compound	symmetry	system	theory	result
MnO	P-62m, no. 189	-	r2SCAN+rVV10	magnetic moment per atom 2.38 μB/atom
K3OBr	P4/mbm, no. 127	(100) slab, 18.2 Å thick film	mBEEF	conduction band minimum below the vacuum level 0.96 eV
Ga2NP	Cm, no. 8	-	PBEsol	enthalpy of formation -0.26 eV atom⁻¹
HfGeSi2O8	Cmm2	S substituting for O (next to 1 Ge, 1 Hf and 1 Si), 1 in 16	r2SCAN+D3(BJ)	substitution energy E_sub 4.50 eV